First-principles data

| Crystal | Symmetry | System | Method | Remark | Result |
|---|---|---|---|---|---|
| clean cobalt (0001) surface | - | ordered monolayer of the carboxylic acid C13H26O2 (R-COOH → RCOO* + ½ H2, R = dodecyl), coverage 5.44 molecules nm⁻², 2 per surface cell | BEEF-vdW on rev-vdW-DF2 geometries | not checked against measurements | reaction energy per molecule (from the uncoated surface and the gas, negative if favourable) -1.33 eV; work function of the uncoated surface 5.14 eV |
| monoclinic hafnium dioxide | P2₁/c, No. 14 | Feᵢ defect, charge +3, spin 3/2, about Ci symmetry, nucleus: O with 1 Fe at 1.84 Å and 3 Hf at 2.17 to 2.23 Å, 1.84 Å from the atom with the most spin, mean of 2 alike | HSE06 | - | isotropic ¹⁷O hyperfine coupling a -1.86 MHz; axial ¹⁷O hyperfine coupling b (A∥ = a + 2b) 2.69 MHz; quadrupole coupling eQVzz/h of ¹⁷O -4.06 MHz; field-gradient asymmetry η 0.23; net spin on the atom (in its Voronoi cell) 0.004 electrons; net p spin on the atom (in its PAW sphere) -0.003 electrons |
| symmetric Σ5 [001] tilt grain boundary on the (310) plane of CsCl-type RuAl containing Ru in place of Al | - | areal solute density 1.18 atoms/nm² | LAK + Landauer transport | the same calculation in r2SCAN missed its lab check on pure metals' clean boundaries; may not be converged | specific resistance added to the clean boundary's -0.010 fΩ m²; specific resistance 2.56 fΩ m²; mean electron reflection probability 76.9 %; Landauer conductance per area 0.3008 ×10¹⁵ S/m² |
| theta-aluminium oxide | C2/m, No. 12 | Hᵢ defect, charge 0, spin 1/2, about Cs symmetry, nucleus: O with 3 Al at 1.76 to 1.83 Å, 2.46 Å from the atom with the most spin | r2SCAN on HSE06 geometries | this charge is never the stable one | quadrupole coupling eQVzz/h of ¹⁷O 3.45 MHz; net spin on the atom (in its Voronoi cell) 0.042 electrons |
| pristine Cu(111) | - | reaction C3H7Cl2Si* + H2 → C3H8Cl2Si + H* at a full inhibitor layer of trichloro(propyl)silane (bound by Si(nPr)Cl3 → SiC3H7Cl2* + Cl*; 2.0 per nm²), 1.48 nm² surface unit cell, gas-phase pressure of 10 Pa | transition-state theory on optB88-vdW//r2SCAN+rVV10 | r2SCAN+rVV10 missed its lab check on layers' densities and losses | log10 of the net rate per site in s⁻¹, ignoring competing reactions (150 °C) -6.0; log10 of the net rate per site in s⁻¹, ignoring competing reactions (250 °C) -4.3; log10 of the net rate per site in s⁻¹, ignoring competing reactions (350 °C) -3.1; log10 of the net rate per site in s⁻¹, ignoring competing reactions (450 °C) -2.3 |
| rhombohedral yttrium oxyfluoride | - | Si_Y defect, atoms exchanged with reservoirs of the pure elements | rev-vdW-DF2 with HSE06 band edges | not checked against measurements | formation energy with Fermi level in mid gap 3.81 eV; most stable charge with Fermi level in mid gap 1 e |
| clean β-Si₃N₄(0001) surface | - | band of the C-H stretch of CH3 bonded to N (the 2nd highest in wavenumber of 3 such; one mode per cell) at the reacting site after the step Hf(NEtMe)4 → Hf(NEtMe)3* + NEtMe*, 1.5 nm² per periodic cell | rev-vdW-DF2 | such values missed their lab check in r2SCAN+rVV10; the product may have lower forms | harmonic wavenumber 2872 cm-1 |
| NH₃ on alpha-cristobalite SiO₂(101) bearing 4.9 surface OCH₃ groups per nm² | - | molecular adsorbate, areal density 0.61 nm⁻² | r2SCAN+rVV10 | distant slab atoms move, so it may depend on the cell's size; at best metastable, as a reacted form is lower in r2SCAN+rVV10 | net Bader charge on the adsorbate 0.00 e; vacuum level shift on adsorption 0.06 eV |